{"compound": "BaCaAg2Bi2", "space_group": "P-3m1", "method": "HSE06+D3", "magnetization M [μ_B/atom]": 0.00}
{"compound": "Rh3Tl4Bi2", "space_group": "I4/mcm", "method": "r²SCAN", "magnetization M [μ_B/atom]": 0.00}
{"compound": "high-temperature BaGeO3", "method": "HSE", "magnetization M [μ_B/atom]": 0.00}
{"compound": "La2PdPtGe4Si2", "space_group": "P4mm, tetragonal", "method": "GGA-PBEsol", "magnetization M [μ_B/atom]": 0.00}
{"compound": "Fe3(HPO4)2(OH)5·2H2O", "space_group": "Cm, monoclinic", "method": "r2SCAN+U+rVV10", "remark": "the magnetic order is undecided", "magnetization M [μ_B/atom]": 0.16}
{"compound": "Li5(CN2)N", "space_group": "P3m1, trigonal", "method": "r²SCAN", "magnetization M [μ_B/atom]": 0.00}
{"compound": "TeSeO4", "space_group": "Ima2, orthorhombic", "method": "GGA-PBE", "magnetization M [μ_B/atom]": 0.00}
{"compound": "Rb2AgIrCl6", "space_group": "Fm-3m", "method": "r2SCAN+rVV10", "magnetization M [μ_B/atom]": 0.00}
{"compound": "TlCu2VO4", "space_group": "P42/m", "method": "r²SCAN", "magnetization M [μ_B/atom]": 0.00}
{"compound": "BPS3", "space_group": "P213, cubic", "method": "r2SCAN+rVV10", "magnetization M [μ_B/atom]": 0.00}
{"compound": "SiO2", "space_group": "I-43m, cubic", "method": "GGA-PBE", "magnetization M [μ_B/atom]": 0.00}
{"compound": "MgReO4 (magnesium rhenium oxide)", "space_group": "C2/m, monoclinic", "method": "r²SCAN", "magnetization M [μ_B/atom]": 0.00}
{"compound": "U2Fe3Si (uranium iron silicide)", "space_group": "P63/mmc, hexagonal", "method": "r²SCAN", "magnetization M [μ_B/atom]": 0.25}
{"compound": "L12 LaTl3", "method": "r²SCAN", "magnetization M [μ_B/atom]": 0.00}
{"compound": "LiNbI2Br4", "space_group": "C2/m, monoclinic", "method": "HSEsol", "magnetization M [μ_B/atom]": 0.00}
{"compound": "ordered Rb0.5Na0.5NO3", "space_group": "P-6m2, hexagonal", "method": "r²SCAN", "magnetization M [μ_B/atom]": 0.00}
{"compound": "K3P7 (potassium phosphide)", "space_group": "R3c, rhombohedral", "method": "HSE", "magnetization M [μ_B/atom]": 0.00}
{"compound": "RbPdCl3", "space_group": "Pm-3m", "method": "r2SCAN+rVV10", "magnetization M [μ_B/atom]": 0.00}
{"compound": "Sc-Cu-Al compound Sc2CuAl3", "space_group": "P63/mmc, hexagonal", "method": "r²SCAN", "magnetization M [μ_B/atom]": 0.06}
{"compound": "Tl3VO4 (thallium vanadium oxide)", "space_group": "R3m, rhombohedral", "method": "GGA-PBE", "magnetization M [μ_B/atom]": 0.00}
{"compound": "Ti2O3F2", "space_group": "Pbam", "method": "r2SCAN+rVV10", "magnetization M [μ_B/atom]": 0.00}
{"compound": "K-Hg-Bi compound KHgBi", "space_group": "P-6m2, hexagonal", "method": "DFT-LDA", "magnetization M [μ_B/atom]": 0.00}
{"compound": "TlI (thallium iodide)", "space_group": "I41/a, tetragonal", "method": "r2SCAN+rVV10", "magnetization M [μ_B/atom]": 0.00}
{"compound": "P3O4F5", "space_group": "P1, triclinic", "method": "r2SCAN+D4", "magnetization M [μ_B/atom]": 0.00}
{"compound": "SrNiSbH", "space_group": "Pnma", "method": "r²SCAN", "magnetization M [μ_B/atom]": 0.00}
{"compound": "BiPO4", "space_group": "I41/amd, tetragonal", "method": "r²SCAN", "magnetization M [μ_B/atom]": 0.00}
{"compound": "TlCl", "space_group": "Pm-3m", "method": "r2SCANh", "magnetization M [μ_B/atom]": 0.00}
{"compound": "NaPbBiTe3 (sodium lead bismuth telluride)", "space_group": "Imm2, orthorhombic", "method": "r2SCAN+rVV10", "magnetization M [μ_B/atom]": 0.00}
{"compound": "Y-Mn-Au compound YMn4Au3", "space_group": "P4/mmm, tetragonal", "method": "r²SCAN", "magnetization M [μ_B/atom]": 0.00}
{"compound": "RbTlCl4 (rubidium thallium chloride)", "space_group": "I41/a, tetragonal", "method": "GGA-PBE", "magnetization M [μ_B/atom]": 0.00}
{"compound": "Li4SrTe3 (lithium strontium telluride)", "space_group": "R-3m, rhombohedral", "method": "GGA-PBE", "magnetization M [μ_B/atom]": 0.00}
{"compound": "LiGdO2 (lithium gadolinium oxide)", "space_group": "R-3m, rhombohedral", "method": "r²SCAN", "magnetization M [μ_B/atom]": 0.00}